ordered Ba0.5Ca0.5IrO4 (C2); optPBE-vdW; E_f: -1.61 eV per atom
Zr3PbSrO8 (Cm); LAK (remark: doubtful: it includes the strain energy of another functional's geometry); E_f: -3.33 eV per atom